r²SCAN+rVV10 predicts that a surface Mo atom (bonded to 2 O and 10 Mo, and to O of the adsorbate; 1.1 Å below the adsorbate-free surface's top heavy atom) beside intact adsorbed CO2 on Mo(110)-(2×1)-O (θ = 1/2, 3-fold hollow sites) (surface concentration Γ = 0.89 nm⁻²) has a shortest bond length Mo-O of 2.05 Å, a longest bond length Mo-O of 2.06 Å, a shortest bond length Mo-Mo of 2.66 Å, a longest bond length Mo-Mo of 3.38 Å and a bond length Mo-O (to the adsorbate) of 2.19 Å.

r²SCAN+rVV10 predicts that a Mo atom (in ClMoO2; bonded to 2 O and Cl, and to 2 O of the surface) of the adsorbed product of the step O-H* + MoO2Cl2 → O-MoO2Cl* + HCl on (0001)-oriented wurtzite-phase ZnO, surface-hydroxylated to 5.6 bridging OH groups/nm² (surface concentration Γ = 0.92 nm⁻²) (remark: the slab has an unscreened polarization field; the product may have lower forms) has a shortest bond length Mo-O of 1.69 Å, a longest bond length Mo-O of 1.78 Å, a bond length Mo-Cl of 2.62 Å, a shortest bond length Mo-O (to the surface) of 1.78 Å, a longest bond length Mo-O (to the surface) of 2.04 Å and a height above the adsorbate-free surface's top heavy atom of 1.3 Å.

r²SCAN+rVV10 predicts that a Mo atom (in ClMoO2; bonded to 2 O and Cl, and to O of the surface) of reacted MoO2Cl2 (split into ClMoO2 (on O) and Cl (on Ga)) on amorphous InGaZnO₄ bearing 6.9 OH groups per square nanometer (surface concentration Γ = 0.86 nm⁻²) (remark: one small patch, and a learned potential made the glass; the surface is metastable, as it has a lower form; other products may be lower) has a shortest bond length Mo-O of 1.68 Å, a longest bond length Mo-O of 1.71 Å, a bond length Mo-Cl of 2.27 Å, a bond length Mo-O (to the surface) of 1.85 Å and a height above the adsorbate-free surface's top heavy atom of 0.6 Å.

r²SCAN+rVV10 predicts that a Mo atom (bonded to 2 O and 2 Cl, and to 2 Cu of the surface) of intact adsorbed MoO2Cl2 on bare Cu(111) surface (surface concentration Γ = 1.14 nm⁻²) (remark: partly dissociated, with a bond stretched by over 18%; at best metastable, as a reacted form is lower) has a shortest bond length Mo-O of 1.68 Å, a longest bond length Mo-O of 1.78 Å, a shortest bond length Mo-Cl of 2.33 Å, a longest bond length Mo-Cl of 2.80 Å, a shortest bond length Mo-Cu (to the surface) of 2.46 Å and a longest bond length Mo-Cu (to the surface) of 3.23 Å.